| Compound | Case | Functional | Remark | Result |
|---|---|---|---|---|
| α-cristobalite SiO2(101) with 4.9 single silanols per nm² | reaction O-Zr(C5H5)(NMe2)2* + NH2 → O-Zr(C5H5)(NMe2)(NMeCH2)* + NH3 (hydrogen abstraction by a radical; following O-H* + ZrCp(NMe2)3 → O-Zr(C5H5)(NMe2)2* + HNMe2; the grafted Zr is bonded to one O of the surface), 1.63 nm² cell | transition-state theory on HSE06-D3(BJ)//r2SCAN+rVV10 | not checked against measurements; depends by tenths of an eV on whether the radical is hydrogen-bonded; depends on whether the radical takes a hydrogen bond | base-10 logarithm of the forward reaction rate (s⁻¹ per vacant site) for the gaseous reactant at 1 Torr and 100 °C 4.6; base-10 logarithm of the forward reaction rate (s⁻¹ per vacant site) for the gaseous reactant at 1 Torr and 200 °C 4.3; base-10 logarithm of the forward reaction rate (s⁻¹ per vacant site) for the gaseous reactant at 1 Torr and 300 °C 4.2; base-10 logarithm of the forward reaction rate (s⁻¹ per vacant site) for the gaseous reactant at 1 Torr and 400 °C 4.1; log10(k/s⁻¹) from the adsorbed state at 100 °C 11.7; log10(k/s⁻¹) from the adsorbed state at 200 °C 11.8 |
| Si(100)(2×1)-Br, one Br atop each dimer atom | etch step Br2(g) → Br (held as an anion, near the surface but with no covalent bond to it) + Br (on its neighbour Si and the site's own Si), with the surface's Si-Si (the named bond) parted (the first reaction of Br2 near the Si-Si back bond of (*Si)2SiBr2; once the site has reacted with 1 Br2), surface unit cell of 1.18 nm² | transition-state theory on HSE06-D3(BJ)//r2SCAN+rVV10 | r2SCAN+rVV10 missed its lab check on barriers; another bond may react more easily; includes the strain of a crowded layer; one ligand starts as a bridge to another atom | log10 of the rate per vacant site in s⁻¹ for barrier crossing from the gas phase, 1 Torr and 25 °C -19.7; log10 of the rate per vacant site in s⁻¹ for barrier crossing from the gas phase, 1 Torr and 250 °C -10.4; log10 of the rate per vacant site in s⁻¹ for barrier crossing from the gas phase, 1 Torr and 600 °C -5.3; log10(k/s⁻¹) from the adsorbed state at 25 °C -14.8; log10(k/s⁻¹) from the adsorbed state at 250 °C -3.3; log10(k/s⁻¹) from the adsorbed state at 600 °C 2.9 |